Formula & Symmetry & Theory & Computed band-gap energy [eV] & observed \\
\hline
monoclinic NiS2O7 & P2_1/c, monoclinic & r2SCAN+U & 4.46 & - \\
monoclinic TiSi11N16 & Pm, monoclinic & DFT-HSE06 & 3.46 & - \\
chalcopyrite cadmium silicon diarsenide & - & DD-RSH-CAM with spin-orbit coupling & 1.55 & band gap = 1.55 eV (chalcopyrite, 298 K, direct) \\
hexagonal Ni6NbZr & P-6m2, hexagonal & DFT-r2SCAN & 0.00 & - \\
hexagonal AlTa2Hf2C3 & P6_3/mmc, hexagonal & DFT-r2SCAN & 0.00 & - \\
triclinic In7CdAg8Te8S7At & P1, triclinic & HSEsol & 0.95 & - \\
trigonal GaIn15N16 & P3m1, trigonal & r2SCAN+rVV10 & 0.12 & - \\
MgAl2GeP4 & Pc & DFT-HSE06 & 1.88 & - \\
trigonal La6SiTe5 & P-3m1, trigonal & DFT-HSE06 & 0.00 & - \\
monoclinic AgLi2KP2O7 & P2_1, monoclinic & DFT-HSE06 & 4.99 & - \\
monoclinic TiBaN2 & P2_1/c, monoclinic & r2SCAN+rVV10 & 1.87 & - \\
triclinic Os2Rb2O9 & P1, triclinic & DFT-r2SCAN & 1.82 & - \\
rhombohedral strontium hexafluorogermanate & R-3, rhombohedral & G0W0 with spin-orbit coupling & 11.47 & - \\
ScP & F-43m & DFT-r2SCAN & 1.93 & ScP (Fm-3m): band gap = 1.1 eV (p to d gap) \\
orthorhombic selenious anhydride & Pmc2_1, orthorhombic & DFT-r2SCAN & 4.13 & - \\
Zn3BeSe4 & I-42m & DFT-HSE06 & 3.04 & - \\